r2SCAN + transition-state theory with a kT/h prefactor gives an O dangling bond (backed by one Ge) near the interface of GeO2 on Ge(001) (5.0 Å into the amorphous GeO2 from interface 2, total charge 0, reaction: O-H → bare O + H on a nearby anion) (remark: one path at one site in one model; not checked against measurements) a log10(k_f/s⁻¹) with zero-point energy correction at 125 °C of -9.3 and a log10(k_f/s⁻¹) with zero-point energy correction at 400 °C of 0.0.

r2SCAN + transition-state theory with a kT/h prefactor gives a Si dangling bond (backed by two Si and one Ge, a centre of the Pb family) near the interface of SiO2 on Si0.75Ge0.25(001) coherently strained to Si (0.9 Å into the Si0.75Ge0.25 from interface 1, total charge 0, reaction: Si-H + HF → Si-F + H2) (remark: one path at one site in one model; not checked against measurements) a log10(k_f/s⁻¹) with zero-point energy correction at 125 °C of -4.7 and a log10(k_f/s⁻¹) with zero-point energy correction at 400 °C of 2.7.

HSE06 + transition-state theory with a kT/h prefactor predicts that near-interfacial V_O in model 2 of an amorphous SiO2/InGaZnO4 bilayer, both layers amorphous (1.8 Å into the amorphous SiO2 from interface 1, total charge 0, reaction: Si-Si + HF → Si-F + H-Si) (remark: one path at one site in one model; may include a change elsewhere in the stack; the reactants have a lower arrangement; not checked against measurements) has a log10(k_f/s⁻¹) with zero-point energy correction at 125 °C of 0.7 and a log10(k_f/s⁻¹) with zero-point energy correction at 400 °C of 5.9.

r2SCAN + transition-state theory with a kT/h prefactor predicts that a near-interface N dangling bond back-bonded to three Ga for Si3N4 on polar GaN faces (0.8 Å into the GaN from interface 2, the N face, (000-1), of GaN against Si3N4, total charge 0, reaction: N-H + H′2 → N-H′ + HH′) (remark: one path at one site in one model; more than one step, with one saddle converged; not checked against measurements) has a log10(k_f/s⁻¹) with zero-point energy correction at 125 °C of -7.4, a log10(k_f/s⁻¹) with zero-point energy correction at 400 °C of 1.2, a log10 k_−1 (k_−1 in s⁻¹, reverse step, ZPE-corrected) at 125 °C of -7.4 and a log10 k_−1 (k_−1 in s⁻¹, reverse step, ZPE-corrected) at 400 °C of 1.2.